Computed values

Task: estimate the DFT-PBEsol result for Co1 Fe2 Rh1 [Fm3̄m, cubic].
Answer: energy of formation 0.03 eV per atom

Q: What does vdW-DF-cx give for Hf substituting for Ti in TiCuSb [P63/mmc] (1 in 12) (remark: doubtful: it includes the strain energy of another functional's geometry)?
A: The substitution energy is 0.00 eV.